| formula | space group | case | theory | result |
|---|---|---|---|---|
| PtAg<sub>3</sub> | Pm-3m, cubic | +0.75% (001) biaxial strain | r²SCAN | electronic DOS in a window of about ±0.2 eV centered on the Fermi energy 0.288 states/eV per atom; average Fermi velocity 9.804 10⁵ m/s; strain energy E<sub>s</sub> 0.747 meV atom⁻¹; average in-plane stress (tensile positive) 0.884 GPa |
| WMo<sub>3</sub> | P4/mmm, tetragonal | (001) biaxial strain, ε<sub>∥</sub> = +1.5%, ε<sub>⊥</sub> = 0 | GGA-PBEsol | electronic DOS in a window of about ±0.2 eV centered on the Fermi energy 0.572 states/eV per atom; average Fermi velocity 4.752 10⁵ m/s; average in-plane stress (tensile positive) 9.511 GPa |
| P | Cmce | - | PBE+D3(BJ) | electronic DOS in a window of about ±0.2 eV centered on the Fermi energy 0.046 states/eV per atom |
| RuNiGeSi | P4mm, tetragonal | - | revTPSS | electronic DOS in a window of about ±0.2 eV centered on the Fermi energy 0.354 states/eV per atom; average Fermi velocity 4.798 10⁵ m/s |